With hybrid DFT (HSE06), we obtain for Cl on O's site next to Ga on Zr's site in monoclinic ZrO2 (P21/c) (charge -1, spin 1/2, on the O site with 3 Zr at a mean 2.09 Å, about C1 symmetry, nucleus: Zr with 7 O at 2.07 to 2.27 Å, 3.18 Å from the atom with the most spin) (remark: hardly checked against measurements for such a metal; this charge is never the stable one; much of the isotropic part may be the PAW potential's error; the isotropic part is numerically unsure by about 3 MHz; the orbital term is left out, and may be large; the isotropic part lacks core polarization) a smallest-magnitude principal value of the ⁹¹Zr hyperfine tensor of 17.2 MHz, a ⁹¹Zr hyperfine interaction tensor eigenvalue of second-largest magnitude of 34.8 MHz and a ⁹¹Zr principal hyperfine coupling constant of largest magnitude of 41.0 MHz.